We ran harmonic transition-state theory on rev-vdW-DF2 on the reaction Rh(C2H4)2(Cp)* → Rh(cyclo[CCHCHCHCH])(C2H4)2* + H* on Rh(211) precovered with 15.7 H per nm² (surface cell area 1.78 nm²) (remark: this method missed its lab check on clean surfaces' barriers; any barrier to entering the layer is left out; may be too fast, as any rise to the separated fragments isn't counted) and found that its log10(s_r) at 300 °C, with s_r the reactive sticking coefficient without blocking by the layer is -1.0.
When aluminum-substituted HfO2 in the ferroelectric o-phase (Pca21) with a cation doping level of 12.5%, a compensating vacancy concentration of 3.12% of O sites and sequential dopant filling of adjacent (001) cation layers (Hf28Al4O62 cell at its equilibrium lattice parameters) is calculated with r2SCAN+rVV10, the effective number of nearest neighbors of Al is 4.5, the average bond distance of Al to its bonded neighbors is 1.849 angstrom, the effective number of nearest neighbors of Hf is 6.5, the average bond distance of Hf to its bonded neighbors is 2.120 angstrom, the effective number of nearest neighbors of O is 3.1 and the average bond distance of O to its bonded neighbors is 2.077 angstrom.
When the Mo/o-Hf0.5Zr0.5O2/Mo stack in short circuit ((001)-oriented Pca2_1 film, (110)-oriented metal) (8 cation planes thick, ordered alloy, bcc Mo strained to fit the film, abrupt single-domain model, polarization counted from cubic fluorite, with 1/6 O removed for each outermost cation at its top interface, polarized away from the top interface) is calculated with LDA on r2SCAN+rVV10 geometries (remark: the same calculation in HSE06 missed its lab check), the electron injection barrier at the electrode from which the polarization points away is 1.38 eV, the conduction-band offset from the electrode Fermi level (P toward the interface) is 1.14 eV, the hole Schottky barrier height with polarization pointing away from the interface is 2.61 eV and the hole Schottky barrier height with polarization pointing toward the interface is 2.85 eV.
When the reaction SiH2N(CH3)2* → N(CH3)2* + SiH2* on Ru/Si-terminated CsCl-type RuSi(110) is calculated with optB88-vdW//rev-vdW-DF2 (remark: the same calculation in rev-vdW-DF2 missed its lab check; the saddle has no imaginary mode on a rigid slab), the activation energy from the adsorbed reactant is 1.11 eV.
We ran HSE on strontium-doped Hf0.25Zr0.75O2 in the polar Pca2_1 phase, Sr on 3.12% of cation sites with compensating V_O on 1.56% of O sites (cell and ions relaxed to zero stress, single Zr24Hf7SrO63 SQS cell, single-domain state, 1 along the long axis, 3 along P measured from the fluorite phase) (remark: not checked against measurements) and found that its stiffness coefficient C11 is 341 GPa, its stiffness coefficient C22 is 383 GPa, its stiffness coefficient C33 is 382 GPa, its stiffness coefficient C23 is 125 GPa, its stiffness coefficient C13 is 100 GPa and its stiffness coefficient C12 is 131 GPa.
When a PKA on the As sublattice of AsGa (F-43m, no. 216) (PKA coordinated by 4 Ga, 144-atom supercell, 0 K, recoil direction [0.17 -1 0.01], 48° from the direction to a bonded neighbor, impact parameter 1.6 Å with the Ga atom 4.4 Å ahead, single trajectory, PKA energy 15.7 eV) is calculated with r2SCAN molecular dynamics, the ΔE_pot at 59.62 fs (relative to the pristine crystal) is 9.65 eV, the ΔE_pot at 91.76 fs (relative to the pristine crystal) is 11.38 eV, the ΔE_pot at 133.45 fs (relative to the pristine crystal) is 11.94 eV, the ΔE_pot at 200.95 fs (relative to the pristine crystal) is 12.20 eV, the ΔE_pot at 305.5 fs (relative to the pristine crystal) is 11.49 eV and the ΔE_pot at 455.5 fs (relative to the pristine crystal) is 10.92 eV.
When gaseous TeH(OMe) (name: hydrido(methoxo)tellurium) is calculated with ωB97M-V//ωB97X-D3(BJ) (remark: not checked against measurements), the vertical ionization potential is 8.65 eV, the IE_ad is 8.33 eV, the electron affinity E(optimized neutral) − E(optimized anion) is 0.73 eV and the E(neutral) − E(anion) at the anion's equilibrium geometry is 1.70 eV.
When the Si vacancy on Si-terminated C40 NbSi2(10-12) (ideal cut, lowest-energy termination) is calculated with GGA-PBEsol (remark: the same calculation in r2SCAN missed its lab check on pure metals' adatoms; a lower path may exist; this ideal face wouldn't be stable in equilibrium), the diffusion barrier E_m along [010] is 0.36 eV, the effective diffusion barrier along [010], formation energy plus migration barrier, stoichiometric crystal at 300 °C is 1.16 eV, the diffusion barrier E_m perpendicular to [010] is 1.33 eV and the activation energy for diffusion perpendicular to [010] (formation + migration), stoichiometric crystal at 300 °C is 2.13 eV.
When the reaction N-H* + N-AlCl2* → (N)2AlCl* + HCl (later ligand exchange; following N-H* + AlCl3 → N-AlCl2* + HCl; the grafted Al is bonded to one N and two NH2 of the surface) on AlN(10-10) with NH2 on every surface Al and H on every surface N, one per atom (0.93 nm² surface cell) is calculated with rev-vdW-DF2//r2SCAN+rVV10 (remark: not checked against measurements), the reaction energy to separated products at the most favorable site found is 2.42 eV.
We ran rev-vdW-DF2 on the reaction dmpd* + O* → CH3C(CH2)CC(CH2)CH3* + OH* on Ru(10-11) (dmpd: 2,4-dimethylpentadienyl) (remark: this method missed its lab check) and found that its activation energy relative to the separately adsorbed reactants is 1.39 eV.
When the splitting of the Ge–H bond in GeH2(GeH3)–H (a cluster mimicking Ge) on reaction with HF under aqueous conditions (with 3 extra water molecules treated explicitly, 1 mol L⁻¹ etchant, direct pathway involving no adduct) is calculated with PBE0-D3(BJ)/SMD//B3LYP-D4 (remark: this method missed its lab check; ωB97M-V's barriers for Ge and SiGe are far above those from measured etch rates), the activation free energy at 25 °C (largest rise from the reactants or any earlier minimum) is 140.4 kJ mol⁻¹ and the log10 of the Eyring rate constant per bond (s⁻¹) at 25 °C and 1 M etchant is -11.8.
We ran scalar-relativistic Hartree-Fock on an isolated Zn⁰–As⁰ atom pair (lowest electronic state found, relative to the separated-atom limit) (remark: not checked against measurements) and found that its E_int at R = 0.25 Å is 10097.9 eV, its E_int at R = 0.3 Å is 6669.3 eV, its E_int at R = 0.35 Å is 4401.7 eV, its E_int at R = 0.4 Å is 3004.6 eV, its E_int at R = 0.45 Å is 2139.0 eV and its E_int at R = 0.5 Å is 1572.1 eV.
We ran PBEsol on rescaled r2SCAN geometries on a free-standing 0.76 nm thick (110) film of Cu (Fm-3m) (6 atomic layers, with 5.5 Cl atoms/nm² adsorbed in an ordered layer on the top face, 300 K, current along [1-10]) (remark: not checked against measurements) and found that its ballistic conductance per unit width at E − E_F = -0.2 eV is 7.92 G₀/nm, its ballistic conductance per unit width at E − E_F = -0.1 eV is 7.51 G₀/nm, its ballistic conductance per unit width at E − E_F = +0.1 eV is 9.13 G₀/nm and its ballistic conductance per unit width at E − E_F = +0.2 eV is 9.35 G₀/nm.
We ran r2SCAN+rVV10 on one Mn atom on a free-standing graphene membrane with an O-substituted one-ring nanopore (6 C atoms missing, 6 rim atoms replaced by O) (remark: this method missed its lab check) and found that its binding energy at the most stable site, relative to the free atom (positive = bound) is 1.13 eV, its transition-state energy relative to the isolated atom, for passage through the sheet is -0.03 eV, its energy change on moving one Mn atom from the bulk to its most stable site is 2.32 eV, its energy at the through-sheet saddle point with respect to bulk manganese is 3.43 eV, its lowest-energy-site energy with respect to an adatom on the pristine monolayer is -0.72 eV and its energy at the top of the pass-through path measured from the adatom state on the pristine monolayer is 0.39 eV.
When strontium-doped ZrO2 in the polar Pca2_1 phase, Sr on 3.12% of cation sites with compensating V_O on 1.56% of O sites ((111) film, +3% biaxial strain, Zr31SrO63 SQS cell, single domain, axis 1 = long axis, axis 3 ∥ P (fluorite reference)) is calculated with r2SCAN+rVV10 (remark: not checked against measurements), the d33,f along the film normal is 10.04 pm/V.
We ran r2SCAN+rVV10 on an unsupported 12-cation-layer (001) slab cleaved from ferroelectric o-ZrO2 (Pca21) (P along c, adsorption of 1 OH⁻ on the P+ surface and 1 H⁺ on the P− surface per 27 Å²) (remark: not checked against measurements) and found that its mean cation q_Bader (cation layer 7 from the +P face) is 2.68 e, its mean cation q_Bader (cation layer 8 from the +P face) is 2.68 e, its mean cation q_Bader (cation layer 9 from the +P face) is 2.68 e, its mean cation q_Bader (cation layer 10 from the +P face) is 2.68 e, its mean cation q_Bader (cation layer 11 from the +P face) is 2.68 e and its mean cation q_Bader (cation layer 12 from the +P face) is 2.63 e.